Computed values

r2SCAN on HSE06 geometries run on monoclinic hafnium oxide [P21/c, monoclinic], (C_O–Sc_Hf) defect complex, charge 0, spin 1/2, on the O site with 3 Hf at a mean 2.08 Å, about C1 symmetry, nucleus: O with 4 Hf at 2.11 to 2.27 Å, 2.55 Å from the atom with the most spin (remark: the sign means little, as η is near 1) finished: ¹⁷O CQ = -1.09 MHz